Calculated properties

| Compound | System | Method | Remark | O 1s chemical shift in binding energy, referenced to the average of all O sites in the defect-free film [eV] |
|---|---|---|---|---|
| a-InGaZnO4 obtained at a quenching rate of 270 K ps⁻¹ | O atom (neighbours Ga at 1.79 Å (which has 4 O), Ga at 1.82 Å (4 O), In at 2.55 Å (4 O); 2.3 Å from the defect) at an O vacancy (charge 0; the missing O was bonded to 2 In and 1 Ga; nearest metals In at 1.0 Å, In at 2.2 Å, Ga at 2.9 Å, Ga at 3.4 Å and Zn at 3.7 Å) | r2SCAN ΔSCF | not checked against measurements; a learned potential made the glass; the structure isn't a minimum in HSE06 | -0.09 |